Calculated properties

B1 silver monochloride; r2SCAN; a-axis lattice constant 5.541 Å; mass per unit volume 5.596 g cm⁻³; mean nearest-neighbour (NN) spacing 2.770 Å; shortest interatomic distance d_min 2.770 Å; vs expt.: a = 5.54 Å, density = 5.56 g/cm³ (single crystal, 293 K)
RhCo6Pt in P4/mmm, no. 123; PBEsol; average DOS within approximately ±0.4 eV of the Fermi level 1.271 states/eV per atom; spin polarization near the Fermi level -43.19 %; largest local magnetic moment (spin contribution) 1.752 Bohr magnetons
BaSr2AlO in Pmmm, no. 47; r2SCAN+rVV10; average DOS within approximately ±0.4 eV of the Fermi level 0.660 states/eV per atom
Fe3Pt2Ni7 in P4/mmm, no. 123, substitutional Co impurity at the Ni site (CoNi) (next to 4 Fe and 8 Ni), 1 in 28; PBEsol; ΔE_sub 0.15 eV